First-principles data

Calculations on the Cu 2p3/2 core level of AgCu2AsS4 (I-42m, tetragonal) with DFT-HSE06 yield a binding energy from the valence band top of 929.60 eV. Calculations on Sr4CoO6 (R-3c, rhombohedral) with r2SCAN+U and HSE06 yield a static dielectric constant of 16.